DFT results

ZrGa2Al(100) surface (No. 119) (5.8 Å thick film) was studied in PBEsol, where its average DOS within approximately ±0.2 eV of the Fermi level equals 0.753 states/eV per atom. Pt5Ni (No. 65) was studied in r2SCAN, where its average DOS within approximately ±0.2 eV of the Fermi level equals 1.285 states/eV per atom, its degree of spin polarisation around E_F equals -31.88 % and its maximum spin magnetic moment on a single atom equals 1.101 Bohr magnetons. Within PBEsol, PtNi3 (C2/m) is found to have an average DOS within approximately ±0.2 eV of the Fermi level of 1.535 states/eV per atom, an avg. Fermi velocity v_F of 2.444 10⁵ m/s, a degree of spin polarisation around E_F of -71.50 % and a maximum spin magnetic moment on a single atom of 0.731 Bohr magnetons. BaNi2Si(100) surface (No. 59) (8.0 Å thick film) was studied in HSE06 (remark: doubtful), where its average DOS within approximately ±0.2 eV of the Fermi level equals 0.376 states/eV per atom. Au2SiTe4(101) surface (No. 121) (10.4 Å thick film) was studied in HSE06, where its average DOS within approximately ±0.2 eV of the Fermi level equals 0.505 states/eV per atom. Ca2RhAl3(10-10) surface (No. 194) (9.6 Å thick film) was studied in HSE12s, where its average DOS within approximately ±0.2 eV of the Fermi level equals 0.442 states/eV per atom. Within TM, Al4Si (No. 87) is found to have an average DOS within approximately ±0.2 eV of the Fermi level of 0.397 states/eV per atom. Within PBEsol, Pt5Pd4 (Immm) is found to have an average DOS within approximately ±0.2 eV of the Fermi level of 1.929 states/eV per atom. Within r2SCAN, IrRh2Pt(11-20) surface (No. 166) (6.8 Å thick film) is found to have an average DOS within approximately ±0.2 eV of the Fermi level of 1.474 states/eV per atom. CaTl3 (No. 221) was studied in r²SCAN+SOC, where its average DOS within approximately ±0.2 eV of the Fermi level equals 0.465 states/eV per atom and its avg. Fermi velocity v_F equals 7.952 10⁵ m/s. Within BLYP+U+SOC, DyCuSn (No. 186) is found to have an average DOS within approximately ±0.2 eV of the Fermi level of 0.169 states/eV per atom, a maximum spin magnetic moment on a single atom of 4.897 Bohr magnetons and a maximum on-site orbital magnetic moment (absolute value) of 2.468 Bohr magnetons. Within rev-vdW-DF2, V4Rh(001) surface (No. 12) (13.1 Å thick film) is found to have an average DOS within approximately ±0.2 eV of the Fermi level of 1.101 states/eV per atom. Fe2Ir5Ni2(001) surface (No. 12) (11.1 Å thick film) was studied in LDA (remark: not the ground state), where its average DOS within approximately ±0.2 eV of the Fermi level equals 1.282 states/eV per atom, its degree of spin polarisation around E_F equals -1.97 % and its maximum spin magnetic moment on a single atom equals 2.925 Bohr magnetons. Within HSE06, Ca3Ag2Zn(110) surface (No. 123) (7.7 Å thick film) is found to have an average DOS within approximately ±0.2 eV of the Fermi level of 0.604 states/eV per atom. Within r²SCAN+SOC, Ir8Rh (No. 139) is found to have an average DOS within approximately ±0.2 eV of the Fermi level of 0.881 states/eV per atom. Within r²SCAN+rVV10, Mn2Pd3(101) surface (No. 139) (9.0 Å thick film) (remark: not the ground state) is found to have an average DOS within approximately ±0.2 eV of the Fermi level of 0.372 states/eV per atom, a degree of spin polarisation around E_F of -22.57 % and a maximum spin magnetic moment on a single atom of 4.408 Bohr magnetons. WCoPt2(100) surface (No. 139) (5.7 Å thick film) was studied in HSE03 (remark: doubtful), where its average DOS within approximately ±0.2 eV of the Fermi level equals 0.381 states/eV per atom and its degree of spin polarisation around E_F equals 0.05 %. Within r2SCAN, PbFe2SnO6(010) surface (No. 31) (11.0 Å thick film) (remark: not the ground state) is found to have an average DOS within approximately ±0.2 eV of the Fermi level of 0.248 states/eV per atom, a degree of spin polarisation around E_F of -48.13 % and a maximum spin magnetic moment on a single atom of 4.104 Bohr magnetons. Within r2SCAN, Sc4Rh2NiGa(10-10) surface (No. 166) (3.9 Å thick film) is found to have an average DOS within approximately ±0.2 eV of the Fermi level of 0.744 states/eV per atom. Within HSE06, ZrNbNiP(010) surface (No. 11) (5.3 Å thick film) is found to have an average DOS within approximately ±0.2 eV of the Fermi level of 0.558 states/eV per atom. Within optB88-vdW, ScRh6Ga5(010) surface (No. 65) (6.4 Å thick film) is found to have an average DOS within approximately ±0.2 eV of the Fermi level of 0.529 states/eV per atom. The (0001) surface of TaIr3 (R-3m) (17.8 Å film) was studied in HSE06, where its average DOS within approximately ±0.2 eV of the Fermi level equals 0.407 states/eV per atom. Within vdW-DF, BaNi3Ga2(001) surface (No. 2) (13.9 Å thick film) is found to have an average DOS within approximately ±0.2 eV of the Fermi level of 0.738 states/eV per atom. Sc5ZrRu6(001) surface (No. 71) (6.7 Å thick film) was studied in PBEsol, where its average DOS within approximately ±0.2 eV of the Fermi level equals 1.151 states/eV per atom. Within mBEEF, the (100) surface of RuWO5 (Pmma) (7.7 Å film) is found to have an average DOS within approximately ±0.2 eV of the Fermi level of 0.375 states/eV per atom. Ru3Co2Ni(11-20) surface (No. 156) (5.3 Å thick film) was studied in PBEsol, where its average DOS within approximately ±0.2 eV of the Fermi level equals 1.355 states/eV per atom, its degree of spin polarisation around E_F equals -30.00 % and its maximum spin magnetic moment on a single atom equals 1.906 Bohr magnetons. BaMgAu2Al2 (No. 164) was studied in PBEsol, where its average DOS within approximately ±0.2 eV of the Fermi level equals 0.461 states/eV per atom. A (10-10) surface slab of Ti3In (approx. thickness 10 Å, Sn instead of the outermost In) was studied in PBEsol, where its average DOS within approximately ±0.2 eV of the Fermi level equals 1.380 states/eV per atom, its degree of spin polarisation around E_F equals 8.34 % and its maximum spin magnetic moment on a single atom equals 0.672 Bohr magnetons. Y2AuSi2(100) surface (No. 127) (6.8 Å thick film) was studied in r²SCAN+rVV10 (remark: doubtful), where its average DOS within approximately ±0.2 eV of the Fermi level equals 0.490 states/eV per atom. Zr3In (No. 194) was studied in vdW-DF3-opt2, where its average DOS within approximately ±0.2 eV of the Fermi level equals 0.994 states/eV per atom. Within r2SCAN, MgHf4N5(100) surface (No. 87) (10.6 Å thick film) is found to have an average DOS within approximately ±0.2 eV of the Fermi level of 0.331 states/eV per atom. A 2D sheet of 1T-TiSSe (No. 156) (layer number N = 1) was studied in LDA (remark: doubtful: the k-mesh, or the interpolation on it, may be too coarse), where its average DOS within approximately ±0.2 eV of the Fermi level equals 0.315 states/eV per atom.